monoclinic Cu2 Ni1 Ru1 [Cm], -2% biaxial strain in the (100) plane; GGA-PBE; density of states N(E) averaged over approximately E_F ± 0.2 eV: 1.211 states/eV per atom; average band velocity magnitude at E_F: 2.107 10⁵ m/s; spin polarisation of the electronic states near the Fermi level: -16.68 %; highest spin magnetic moment among all atomic sites: 0.189 μB; strain energy E_s: 12.16 meV/atom; mean in-plane stress σ_∥ (positive = tensile): -8.132 GPa